DFT results

At the HSE06 level, interstitial H next to interstitial H in h-BN (space group P63/mmc) (at the measured lattice, charge +1, spin 1/2, about Cs symmetry, nucleus: B with 3 N at 1.43 to 1.46 Å, 2.95 Å from the atom with the most spin, mean of 2 alike) (remark: this charge is never the stable one) shows a boron-11 quadrupole coupling constant (QCC) of 3.69 MHz, an EFG asymmetry (V_xx − V_yy)/V_zz of 0.11, an integrated spin magnetization in the atom's Voronoi volume of 0.009 electrons, an integrated s spin density inside the atomic PAW sphere of -0.001 electrons and a PAW-sphere p spin population of the atom of 0.003 electrons.